Simulation summary

* MFM capacitor at 0 V (ferroelectric: Pca21 Hf0.5Zr0.5O2 (001), both electrodes: Si-terminated CoSi2 (001)), t = 12 cation layers, ordered alloy, fluorite CoSi2 strain-matched to the film, abrupt monodomain model, P = 0 for cubic fluorite: TASK on r²SCAN+rVV10 geometries (remark: the same calculation in r2SCAN+rVV10 missed its lab check; the electrode is strained by up to 5.1%; includes any change in the interface's bonding) electron barrier change ΔΦn upon polarization switching (away from the electrode minus toward it) -0.05 eV
* zinc-blende Si0.5Ge0.5, complex of a boron atom occupying a germanium lattice site and a silicon vacancy defect (B(Ge)–v(Si)), an ordered alloy, charge +1, C3v symmetry, local vibrational mode: the 4th highest of 4, 2-fold degenerate, in a phonon gap: r2SCAN meta-GGA normalised kinetic energy distribution (KED) weight of the Ge atom contributing 3rd most to the mode out of 6 nearby 0.04, fraction of the mode's kinetic energy on a nearby Ge atom (4th largest contribution among 6 such atoms) 0.04, fraction of the mode's kinetic energy on a nearby Ge atom (5th largest contribution among 6 such atoms) 0.03, fraction of the mode's kinetic energy on a nearby Ge atom (6th largest contribution among 6 such atoms) 0.03
* bare NiAl(110), ordered monolayer of the phosphonic acid C10H6F17O3P (R-PO(OH)2 → RPO3* + H2, R = 1H,1H,2H,2H-perfluorodecyl), 3.46 molecules per nm², 2 per cell: rev-vdW-DF2 (remark: this kind of calculation missed its lab check) monolayer thickness (top atom of the uncoated surface to top atom of the molecules, excluding H) 14.5 Å
* reaction Ni(tmeda)Cl2* → Ni(tmeda)Cl* + Cl* on Ni/Si-terminated NiSi(111) precovered with 2.6 Si per nm², 1.54 nm² cell, tmeda: tetramethylethylenediamine: rev-vdW-DF2 (remark: this method missed its lab check on clean surfaces' barriers; the surface itself rearranges; further bonds break past the saddle) energy of the activated complex relative to the reactant in the gas phase -1.71 eV
* non-crystalline In–Ga–Zn oxide with [In]:[Ga]:[Zn] = 1:2:1, In atom (bonded to 5 O; to 6 O without the defect; 2.24 Å from the defect) at an O vacancy holding one H (charge +1; as H on metal; the missing O was bonded to 2 In, 1 Ga and 1 Zn; nearest metals Zn at 2.0 Å, In at 2.2 Å, In at 2.3 Å, Ga at 2.5 Å and In at 3.3 Å): LAK on r²SCAN geometries (remark: such values missed their lab check, which had only other elements; a learned potential made the glass) C_Q(¹¹⁵In) 269 MHz
* reactant complex of the gas-phase abstraction Ni(Me-amd)2 + CH3 → Ni(CH3NC(CH3)NCH2)(Me-amd) + CH4, doublet; Me-amd: N,N'-dimethylacetamidinate: r²SCAN-D4//ωB97X-D3(BJ) (remark: not checked against measurements) enthalpy minus the summed enthalpies of the isolated reactants, all at 298 K -59.0 kJ/mol
* transition structure for gas-phase silyl-group transfer between IrCl(CO)3 and SiHCl3 to form Ir(SiCl3)(CO)3 and HCl, singlet pathway, elementary step 1 of 2: ωB97X-D3(BJ) Ir-Cl bond length (bond that breaks during the reaction) 2.40 Å, bond order (Mayer) of the Ir–Cl bond broken on going from reactants to products 0.69, H-Si bond length (bond that breaks during the reaction) 1.58 Å, bond order (Mayer) of the H–Si bond broken on going from reactants to products 0.75, r(Ir–Si) for the bond made in the reaction 2.57 Å, Mayer bond order for the iridium–silicon bond established in the course of the reaction 0.36
* HCOOH(ads) → COOH(ads) + H(ads) on Ru(0001) with 2.9 nm⁻² of preadsorbed trimethylenemethane, 1.02 nm² cell, tmm: trimethylenemethane: RPBE//rev-vdW-DF2 (remark: the barrier may be far too high, as the top wasn't joined to the reactant; any barrier to entering the layer is left out; no saddle, as the path falls straight to the products) maximum energy along the proposed reaction path, relative to the gas-phase reactant 1.42 eV
* gas-phase protolysis Co(tmeda)Cl2 + (CH3)2NNH2 → Co(CH3N(CH3)NH)(tmeda)Cl + HCl, tmeda: tetramethylethylenediamine: collision-limit rate theory on r²SCAN-D4//ωB97X-D3(BJ) (remark: the same calculation in ωB97M-V missed its lab check on rates; no saddle was found, and the real rate may be far lower) upper limit to log₁₀ k at 100 °C (high-pressure limit, k in cm³ molecule⁻¹ s⁻¹) -25.6, upper limit to log₁₀ k at 200 °C (high-pressure limit, k in cm³ molecule⁻¹ s⁻¹) -22.6, upper limit to log₁₀ k at 300 °C (high-pressure limit, k in cm³ molecule⁻¹ s⁻¹) -20.6, upper limit to log₁₀ k at 400 °C (high-pressure limit, k in cm³ molecule⁻¹ s⁻¹) -19.2
* a shorted capacitor of polar (Pca21) ZrO2 (001) between W(110) electrodes, 8 cation planes thick, bcc W strained to fit the film, abrupt single-domain model, polarization counted from cubic fluorite, with 1/2 O removed for each outermost cation at its top interface: LDA on r²SCAN+rVV10 geometries (remark: not checked against measurements) Δ[(φn,top + φn,bottom)/2] between polarization states (up − down) -0.18 eV, up-polarity energy with respect to down polarity 0.18 J/m^2
* an As dangling bond (backed by three Ga) near the interface of HfO2 on GaAs(110), 1.2 Å into the GaAs from interface 2, the lower (110) face of GaAs against HfO2, total charge 0, reaction: As• + H2O → As-OH + H: r2SCAN meta-GGA (remark: one path at one site in one model; the released atom ends up bonded, not free; an end point may not be fully relaxed; the end is hardly a minimum; not checked against measurements) EFS relative to neutral DB + H2O(g) 1.37 eV
* β-Si3N4 (0001) slab with 6.0 surface NH2 and 6.0 surface NH per square nanometer, etch step (*N)SiF3 + HF(g) + H2O(g) → *NH + H2O(g) + SiF4(g) (HF breaking the last Si-N back bond, with H2O as the proton's relay; once the site has reacted with 2 HF; the site also has a dative bond), surface unit cell of 1.50 nm²: ωB97M-V//r²SCAN+rVV10 (remark: not checked against measurements; a proton is already shared or passed in the adsorbed state; the reference surface relaxed to a lower form) coadsorption energy of the two molecules before reaction (negative = bound) -1.33 eV
* amorphous SiO2 with 1.4 free OH per nm², ligand transfer O* + SOBr2 → O-SOBr* + Br*, which hands Br to a top Si atom (originally bonded to 4 O), 1.45 nm² cell: transition-state theory on RPBE//r²SCAN+rVV10 (remark: not checked against measurements; a lower path may exist; one patch of a glass that a learned potential made; the barrier may be largely the molecule's release from another site; the site is in a strained three-membered ring; the surface is metastable, as it has a lower form) log10(rate/s⁻¹) per free site, from the gas at 1 Torr and 150 °C -25.6, log10(rate/s⁻¹) per free site, from the gas at 1 Torr and 250 °C -20.7, log10(rate/s⁻¹) per free site, from the gas at 1 Torr and 350 °C -17.4
* Ta [Im-3m], nickel replacing tantalum at the pure screw (1/2)⟨111⟩ dislocation, b = 1/2⟨111⟩, line direction ⟨111⟩, defect spacing of 8.5 Å along the line: r²SCAN on PBEsol geometries (remark: this method missed its lab check) dislocation binding energy Eb (Eb > 0 means attraction) 0.16 eV
* water-induced Si–O bond scission in aqueous Si(OSiH3)(OH)2-OH (a molecular model of SiO2), in neat water with 3 additional explicit waters, associative route: PBE0-D3(BJ)/SMD//B3LYP-D4 (remark: this method missed its lab check) Gibbs free energy of the product complex relative to the separated reactants at 25 °C 4.5 kJ/mol
* adsorbed AlCl3 on RhAl(110) (mixed Al/Rh termination, Cl precoverage 5.9 nm⁻²), 1.01 nm² surface supercell: rev-vdW-DF2 (remark: an adsorbed state may be short-lived) d_min(Al–Rh), adsorbate Al to surface Rh 2.47 Å, nearest-neighbour distance from adsorbate Al to surface Al 3.00 Å, d_min(Cl–Al), adsorbate Cl to surface Al 2.40 Å, max. Al-Cl bond length (adsorbate) 2.30 Å
* wurtzite AlN [P63mc], Y on Al's site next to interstitial N, charge +2, C1 symmetry: PBEsol at r²SCAN's lattice N–N bond length at the defect 1.213 Å
* Si2Cl6* → SiCl2SiCl3* + Cl* on TaSi2(10-12), Si-terminated, 6.5 CH3 nm⁻² precoverage, 1.53 nm² surface supercell: rev-vdW-DF2 (remark: this method missed its lab check on clean surfaces' barriers; the surface itself rearranges; the barrier may be too low, as DFT didn't follow the whole path) barrier height from the adsorbed reactant to the transition state 0.66 eV, energy of the activated complex relative to the reactant in the gas phase 0.19 eV
* (001) SnF4 surface, reaction Sn(HCOO)* + F* + HCOOH(g) → Sn(HCOO)2* + HF(g) at a top Sn atom (originally bonded to 6 F), surface unit cell of 1.65 nm²: r²SCAN+rVV10 (remark: not checked against measurements) energy of reaction for ligand uptake 0.07 eV
* O vacancy near the a-Al2O3/SnO(001) interface, 2.6 Å from interface 2 in a-Al2O3, coordinated by 3 Al: HSE06+D3(BJ) (remark: one site in one model; this method missed its lab check) isotropic part of the 27Al hyperfine tensor at the atom with the largest spin, charge state +1 662.2 MHz
* reaction Zr(CH3)2Cp2* → Zr(CH2)(CH3)Cp2* + H* on Al-terminated D023-ZrAl3(110): RPBE//rev-vdW-DF2 (remark: the barrier may be too low, as DFT didn't follow the whole path) energy of the activated complex relative to the reactant in the gas phase 1.33 eV
* SiO2/GaN(1-100) interface, N atom (bonded to 1 Si at 1.78 Å and 3 Ga at 1.88 to 1.96 Å; 1.9 Å from the defect's centre; 0.9 Å into the GaN from the interface) at a Ga dangling bond (backed by three N) (charge +1; 1.0 Å into the GaN from the interface) in a stack: r²SCAN ΔSCF on HSE06 geometries (remark: atoms' shifts narrowly missed their lab check; one small model of the interface) shift in the nitrogen 1s core-electron binding energy from its mean inside the pristine GaN 1.05 eV
* (-111)-oriented monoclinic HfO2 with a hydroxylated surface holding 2.3 terminal OH, 2.3 bridged OH and 2.3 H2O per square nanometre, C atom (in C4H10AlO; bonded to 3 H and C; one of 2 alike) of the adsorbed product of the step O-H* + AlMe2(OiPr) → O-AlMe(OiPr)* + CH4, surface coverage 0.76 nm⁻²: r²SCAN+rVV10 (remark: the product may have lower forms) C–H bond length 1.09 Å, bond distance R(C–C) 1.52 Å, height z (z = 0 at the top heavy atom of the adsorbate-free surface) 1.6 Å
* bare buckled-dimer Ge(100)-p(2×2) + Cl (12.5 nm⁻²), recoil ejection of Cl from the surface, Cl recoil perpendicular to and away from the surface, outermost site, 1 Cl–Ge surface bond, cell area 1.28 nm², 0 K: HSE06 on r²SCAN geometries (remark: the same calculation in r2SCAN missed its lab check on differences between elements' cohesive energies) vertical dissociation energy for removing a neutral chlorine atom at fixed geometry 3.54 eV
* SiH3N(CH3)2* on Si-terminated C54-TiSi2(111) precovered by F* at 13.2 nm⁻², 1.36 nm² surface supercell: rev-vdW-DF2 (remark: the surface itself rearranges; the layer rearranges into a lower form than its reference; it may split as it lands; the layer has a lower arrangement that the search missed; the search may have missed a lower arrangement of the layer; may include a further rebuilding of the surface; the layer is metastable) sum of net atomic Bader charges over the adsorbate 0.15 e, change in work function due to adsorption -1.31 eV, top harmonic vibrational frequency of the adsorbed species 3093 cm-1
* Hf(NMe2)4 adsorbed on bare tetragonal SrTiO3(001), SrO-ended, undissociated, 0.83 molecules/nm²: r²SCAN+rVV10 (remark: the real surface's reconstruction is left out) largest adsorption-induced change in C-N bond length 0.011 Å
* second transition state in the aqueous cleavage of the Zr-O bond of Zr(OH)3-OZr(OH)3 (a cluster model of ZrO2) by HO2⁻ (keeping its O-O bond), 3 further explicit waters, etchant at 1 mol/L, a path on which the metal first binds the new group; at this point: H transfer: ωB97M-V/SMD//B3LYP-D4 Zr–O(leaving group) Wiberg bond index 0.42
* tetragonal PbTiO3, rhodium atom occupying a titanium lattice site (Rh(Ti)): G₀W₀@r²SCAN + r²SCAN relaxation energies (remark: less sure for a partly filled d or f shell; a charge may not be stable; a lower state may be missing; the host's gap is unsure; not converged with the cell's size; not checked against measurements) ε(2-/3-) − Ev 3.19 eV
* amorphous Ga-Zn-O with Ga:Zn = 1:1, O atom (bonded to 3 Ga and 1 Zn; to 2 Ga and 1 Zn without the defect; 2.33 Å from the defect) at an O vacancy holding two H (charge +2; as one H on metal and a hydroxyl; the missing O was bonded to 2 Ga and 1 Zn; nearest metals Ga at 1.7 Å, Ga at 1.9 Å, Zn at 2.3 Å, Zn at 2.7 Å and Ga at 3.4 Å): r2SCAN meta-GGA (remark: not checked against measurements; a learned potential made the glass; without the cell's charged background, about 0.2 eV higher per unit of positive charge; with the core hole its sign may differ) O 1s binding energy shift in the initial-state approximation, relative to the O mean in the pristine film 0.75 eV, ΔEB(O 1s, initial state) with respect to the same site in the defect-free cell 0.85 eV
* a-InGaZnO4 with 6.9 surface OH sites per nm², band of the O-H stretch of weakly hydrogen-bonded OH bonded to Ga (one mode per cell) at the reacting site before the step O-H* + AlMe3 → O-AlMe2* + CH4, 1.2 nm² supercell: rev-vdW-DF2 (remark: such values missed their lab check in r2SCAN+rVV10; one small patch, and a learned potential made the glass) ν̃_harm 3661 cm-1
* MFM capacitor at 0 V (ferroelectric: tetragonal P4mm PbTiO3 (001), both electrodes: Fe (001)), film of 17 cation planes, both ends TiO2, iron (bcc) electrodes strained to the film, abrupt, single domain, numbering from the interface with negative polarization bound charge: r²SCAN+rVV10 (remark: not checked against measurements) layer-resolved out-of-plane cation–anion polar shift (cation layer 7) 0.31 Å, layer-resolved out-of-plane cation–anion polar shift (cation layer 8) 0.42 Å, layer-resolved out-of-plane cation–anion polar shift (cation layer 9) 0.31 Å, layer-resolved out-of-plane cation–anion polar shift (cation layer 10) 0.41 Å, layer-resolved out-of-plane cation–anion polar shift (cation layer 11) 0.31 Å, layer-resolved out-of-plane cation–anion polar shift (cation layer 12) 0.40 Å
* gas-phase protolysis Ir(CH2CHCHCH2)Cp + N2H4 → Ir(CH2CHCHCH2)(NH2NH) + CpH: transition-state theory with Eckart tunneling on ωB97M-V//ωB97X-D3(BJ) (remark: this method missed its lab check on rates) log10(k∞/cm³ molecule⁻¹ s⁻¹) at 100 °C -36.1, log10(k∞/cm³ molecule⁻¹ s⁻¹) at 200 °C -31.6, log10(k∞/cm³ molecule⁻¹ s⁻¹) at 300 °C -28.6, log10(k∞/cm³ molecule⁻¹ s⁻¹) at 400 °C -26.5